PET-OMat-S (machine-learned potential) run on CuPt6Cr in Fm-3m, cubic finished: modulus of rigidity (Hill average) = 79.71 GPa, Young's modulus (Voigt–Reuss–Hill average) = 212.4 GPa, elastic constant C11 = 278.8 GPa, elastic constant C12 = 177.4 GPa, elastic constant C44 = 108.0 GPa, VRH Poisson's ratio = 0.332
DFT-r2SCAN run on CsNa2VSe4 in I-42m finished: modulus of rigidity (Hill average) = 7.14 GPa, Young's modulus (Voigt–Reuss–Hill average) = 19.18 GPa, elastic constant C11 = 39.84 GPa, elastic constant C12 = 17.75 GPa, elastic constant C13 = 11.94 GPa
DFT-r2SCAN run on Au2Ba4SbP in P2/m, monoclinic, in the unit cell of Ba4Au2AsP finished: modulus of rigidity (Hill average) = 14.51 GPa, Young's modulus (Voigt–Reuss–Hill average) = 37.72 GPa, VRH Poisson's ratio = 0.300, polycrystalline P-wave velocity = 2.886 km s⁻¹, v_t (polycrystal) = 1.543 km s⁻¹
DFT-r2SCAN run on CN in Pnnm, orthorhombic finished: modulus of rigidity (Hill average) = 349.1 GPa, Young's modulus (Voigt–Reuss–Hill average) = 791.6 GPa, VRH Poisson's ratio = 0.134, polycrystalline P-wave velocity = 15.36 km s⁻¹, v_t (polycrystal) = 9.983 km s⁻¹
DFT-r2SCAN run on La2CrAlO6 in P4/mmm, on the lattice of Ac2CrAlO6 finished: modulus of rigidity (Hill average) = 112.7 GPa, Young's modulus (Voigt–Reuss–Hill average) = 275.1 GPa, elastic constant C11 = 317.9 GPa, elastic constant C12 = 85.90 GPa, elastic constant C13 = 88.09 GPa, elastic constant C33 = 314.4 GPa
PET-OMat-S (machine-learned potential) run on CoNiPd4 in Amm2 finished: modulus of rigidity (Hill average) = 46.45 GPa, Young's modulus (Voigt–Reuss–Hill average) = 127.3 GPa, VRH Poisson's ratio = 0.370, polycrystalline P-wave velocity = 4.588 km s⁻¹, v_t (polycrystal) = 2.083 km s⁻¹, Debye characteristic temperature from elastic data = 289.8 K
PET-OMat-S (machine-learned potential) run on Mn7Pd3 in C2/m, monoclinic finished: modulus of rigidity (Hill average) = 47.38 GPa, Young's modulus (Voigt–Reuss–Hill average) = 121.6 GPa, VRH Poisson's ratio = 0.283, polycrystalline P-wave velocity = 4.421 km s⁻¹, v_t (polycrystal) = 2.430 km s⁻¹, Debye characteristic temperature from elastic data = 330.2 K
PET-OMat-S (machine-learned potential) run on gallium orthovanadate in Pnc2, orthorhombic finished: modulus of rigidity (Hill average) = 64.87 GPa, Young's modulus (Voigt–Reuss–Hill average) = 173.2 GPa, VRH Poisson's ratio = 0.335, polycrystalline P-wave velocity = 7.229 km s⁻¹, v_t (polycrystal) = 3.600 km s⁻¹, Debye characteristic temperature from elastic data = 554.4 K
DFT-r2SCAN run on MnLaNP in P4/nmm, tetragonal (remark: doubtful) finished: modulus of rigidity (Hill average) = 96.42 GPa, Young's modulus (Voigt–Reuss–Hill average) = 240.8 GPa, elastic constant C11 = 259.1 GPa, elastic constant C12 = 126.2 GPa, elastic constant C13 = 86.75 GPa, elastic constant C33 = 320.4 GPa
MACE-MPA-0 (machine-learned potential) run on MoErO4 in I41/amd, tetragonal finished: modulus of rigidity (Hill average) = 27.33 GPa, Young's modulus (Voigt–Reuss–Hill average) = 76.31 GPa, elastic constant C11 = 138.6 GPa, elastic constant C12 = 104.0 GPa, elastic constant C13 = 92.71 GPa, elastic constant C33 = 293.3 GPa
SevenNet-0+D3(BJ) (machine-learned potential) run on PdS2Br6 in P-1, triclinic finished: modulus of rigidity (Hill average) = 4.41 GPa, Young's modulus (Voigt–Reuss–Hill average) = 11.72 GPa, VRH Poisson's ratio = 0.329
PET-MAD-S 1.6 (machine-learned potential) run on SnAg3F7 in R3m, rhombohedral finished: modulus of rigidity (Hill average) = 15.54 GPa, Young's modulus (Voigt–Reuss–Hill average) = 42.79 GPa, elastic constant C11 = 78.01 GPa, elastic constant C12 = 42.44 GPa, elastic constant C13 = 48.50 GPa, elastic constant C33 = 91.13 GPa
PET-OMat-S (machine-learned potential) run on HfNi4Zn in F-43m finished: modulus of rigidity (Hill average) = 78.27 GPa, Young's modulus (Voigt–Reuss–Hill average) = 203.0 GPa, elastic constant C11 = 247.2 GPa, elastic constant C12 = 126.4 GPa, elastic constant C44 = 93.10 GPa, VRH Poisson's ratio = 0.297
SevenNet-0 (machine-learned potential) run on ZnV2CrN in P4/mmm, tetragonal, in the unit cell of CrFe2ZnN finished: modulus of rigidity (Hill average) = 62.52 GPa, Young's modulus (Voigt–Reuss–Hill average) = 177.1 GPa, elastic constant C11 = 637.4 GPa, elastic constant C12 = 328.4 GPa, elastic constant C13 = 230.7 GPa, elastic constant C33 = 424.6 GPa
PET-MAD-S 1.6 (machine-learned potential) run on AlPd3 in I4/mmm, tetragonal finished: modulus of rigidity (Hill average) = 53.89 GPa, Young's modulus (Voigt–Reuss–Hill average) = 145.0 GPa, energy difference ΔE with respect to the Pm-3m phase = -1.51 meV per atom, VRH Poisson's ratio = 0.345, polycrystalline P-wave velocity = 4.799 km s⁻¹, v_t (polycrystal) = 2.334 km s⁻¹
PET-MAD-S 1.6 (machine-learned potential) run on WTi2Zr in P4/mmm, tetragonal finished: modulus of rigidity (Hill average) = 20.77 GPa, Young's modulus (Voigt–Reuss–Hill average) = 58.59 GPa, elastic constant C11 = 146.2 GPa, elastic constant C12 = 103.2 GPa, elastic constant C13 = 96.73 GPa, elastic constant C33 = 114.7 GPa
PET-OMat-S (machine-learned potential) run on BaSr4S5 in I4/mmm, tetragonal finished: modulus of rigidity (Hill average) = 29.87 GPa, Young's modulus (Voigt–Reuss–Hill average) = 73.59 GPa, elastic constant C11 = 83.40 GPa, elastic constant C12 = 36.02 GPa, elastic constant C13 = 17.81 GPa, elastic constant C33 = 101.8 GPa
PET-MAD-S 1.6 (machine-learned potential) run on GaZnAg2Pd4 in P4/mmm, tetragonal finished: modulus of rigidity (Hill average) = 45.02 GPa, Young's modulus (Voigt–Reuss–Hill average) = 120.3 GPa, elastic constant C11 = 174.6 GPa, elastic constant C12 = 81.78 GPa, elastic constant C13 = 109.0 GPa, elastic constant C33 = 150.8 GPa
MACE-MPA-0 (machine-learned potential) run on Ru3MoNbV in P4mm, tetragonal finished: modulus of rigidity (Hill average) = 79.51 GPa, Young's modulus (Voigt–Reuss–Hill average) = 213.2 GPa, elastic constant C11 = 367.7 GPa, elastic constant C12 = 126.9 GPa, elastic constant C13 = 166.0 GPa, elastic constant C33 = 353.3 GPa
MACE-MPA-0 (machine-learned potential) run on Ca2SiTe4 in Imma, orthorhombic, ordering with Imma symmetry, 62% of pairs unlike finished: modulus of rigidity (Hill average) = 14.79 GPa, Young's modulus (Voigt–Reuss–Hill average) = 38.67 GPa, maximum phonon frequency at Γ (simulation cell) = 218.3 cm-1, configurational energy (Cmmm ordering taken as zero) = 155.7 meV per atom, VRH Poisson's ratio = 0.307, polycrystalline P-wave velocity = 3.353 km s⁻¹
PET-MAD-S 1.6 (machine-learned potential) run on MgLaAgSn2 in I-4m2 finished: modulus of rigidity (Hill average) = 25.30 GPa, Young's modulus (Voigt–Reuss–Hill average) = 66.92 GPa, elastic constant C11 = 99.05 GPa, elastic constant C12 = 41.63 GPa, elastic constant C13 = 45.53 GPa, elastic constant C33 = 101.9 GPa
PET-OMAD-S (machine-learned potential) run on Ga4LiNa3C4 in P-6m2, hexagonal finished: modulus of rigidity (Hill average) = 29.25 GPa, Young's modulus (Voigt–Reuss–Hill average) = 77.29 GPa, elastic constant C11 = 242.5 GPa, elastic constant C12 = 97.48 GPa, elastic constant C13 = 4.50 GPa, elastic constant C33 = 82.02 GPa
PET-OMat-S (machine-learned potential) run on Mg3ScTe4 in Cmmm finished: modulus of rigidity (Hill average) = 24.85 GPa, Young's modulus (Voigt–Reuss–Hill average) = 63.21 GPa, VRH Poisson's ratio = 0.272, polycrystalline P-wave velocity = 4.033 km s⁻¹, v_t (polycrystal) = 2.257 km s⁻¹, Debye characteristic temperature from elastic data = 250.2 K
PET-OMAD-S (machine-learned potential) run on AlIrTiCa in P-42m, tetragonal finished: modulus of rigidity (Hill average) = 41.15 GPa, Young's modulus (Voigt–Reuss–Hill average) = 110.5 GPa, maximum phonon frequency at Γ (simulation cell) = 367.8 cm-1, configurational energy (F-43m ordering taken as zero) = 47.86 meV per atom, VRH Poisson's ratio = 0.342, polycrystalline P-wave velocity = 4.730 km s⁻¹
PET-OMAD-S (machine-learned potential) run on ZnCs2S2 in Ibam, orthorhombic finished: modulus of rigidity (Hill average) = 8.13 GPa, Young's modulus (Voigt–Reuss–Hill average) = 21.67 GPa, VRH Poisson's ratio = 0.333, polycrystalline P-wave velocity = 2.765 km s⁻¹, v_t (polycrystal) = 1.383 km s⁻¹, Debye characteristic temperature from elastic data = 147.2 K
SevenNet-l3i5 (machine-learned potential) run on Ni5Ta in P-62m, hexagonal finished: modulus of rigidity (Hill average) = 55.74 GPa, Young's modulus (Voigt–Reuss–Hill average) = 152.9 GPa, elastic constant C11 = 283.4 GPa, elastic constant C12 = 183.7 GPa, elastic constant C13 = 139.1 GPa, elastic constant C33 = 293.9 GPa
MACE-MPA-0 (machine-learned potential) run on RhBaSO6 in P312, trigonal finished: modulus of rigidity (Hill average) = 42.42 GPa, Young's modulus (Voigt–Reuss–Hill average) = 112.0 GPa, elastic constant C11 = 211.8 GPa, elastic constant C12 = 97.29 GPa, elastic constant C13 = 53.62 GPa, elastic constant C33 = 140.2 GPa
PET-OMat-S (machine-learned potential) run on ScIn2Al2N5 in R3m finished: modulus of rigidity (Hill average) = 61.97 GPa, Young's modulus (Voigt–Reuss–Hill average) = 162.5 GPa, elastic constant C11 = 239.5 GPa, elastic constant C12 = 94.78 GPa, elastic constant C13 = 80.58 GPa, elastic constant C33 = 306.6 GPa
PET-OMAD-S (machine-learned potential) run on BeZnSeTe in Ima2 finished: modulus of rigidity (Hill average) = 32.52 GPa, Young's modulus (Voigt–Reuss–Hill average) = 82.71 GPa, maximum phonon frequency at Γ (simulation cell) = 507.6 cm-1, configurational energy (Pmm2 ordering taken as zero) = 2.043 meV per atom, VRH Poisson's ratio = 0.272, polycrystalline P-wave velocity = 4.445 km s⁻¹
MACE-MPA-0 (machine-learned potential) run on Ti3Se5 in C2/c finished: modulus of rigidity (Hill average) = 39.22 GPa, Young's modulus (Voigt–Reuss–Hill average) = 93.91 GPa, VRH Poisson's ratio = 0.197, polycrystalline P-wave velocity = 4.448 km s⁻¹, v_t (polycrystal) = 2.732 km s⁻¹, Debye characteristic temperature from elastic data = 324.0 K
DFT-PBEsol run on BaPdPO6 in P312 finished: modulus of rigidity (Hill average) = 46.52 GPa, Young's modulus (Voigt–Reuss–Hill average) = 123.0 GPa, elastic constant C11 = 224.2 GPa, elastic constant C12 = 108.4 GPa, elastic constant C13 = 63.91 GPa, elastic constant C33 = 151.2 GPa
N12 run on In3NaP2Te2 in P-4m2, tetragonal (remark: doubtful: the cell is unstable against strain in DFT) finished: modulus of rigidity (Hill average) = 13.78 GPa, Young's modulus (Voigt–Reuss–Hill average) = 37.04 GPa, elastic constant C11 = 76.97 GPa, elastic constant C12 = 13.47 GPa, elastic constant C13 = 28.64 GPa, elastic constant C33 = 59.84 GPa